{"compound": "defect chalcopyrite CdAl2Se4", "system": "constrained to the MgAl2Se4 lattice", "method": "PBEsol", "static εr": 9.3}
{"compound": "Sr2RuH6", "space_group": "Fm-3m", "method": "r2SCAN+D3(BJ)", "calculated electronic band gap [eV]": 2.59}
{"compound": "Mg3AgGa2Al3", "space_group": "P-62m, No. 189", "method": "HSE06", "bulk modulus K [GPa]": 67}
{"compound": "YPb2", "space_group": "Cmcm, No. 63", "system": "(100)-plane biaxial strain: +1.5%", "method": "LDA", "min. optical phonon freq. at Γ (imag. as negative) [cm-1]": 34.45}